DFT results

## tetragonal YNiCuSi₂ in I4̄m2
r²SCAN results
volume: 15.2 Å³/atom

## KLaSn2O6 in Imm2
HSE results
lattice constant a: 5.728 Å
lattice constant b: 8.035 Å
lattice constant c: 5.744 Å
density: 6.425 g/cm³
mean distance to the nearest neighbour: 2.138 Å

## CoPt2Ni in P4/mmm
HSE results
formation energy: -0.40 eV/atom

## tetragonal Zr₂Sb in I4/mmm
GGA-PBEsol results
computed band gap: 0.00 eV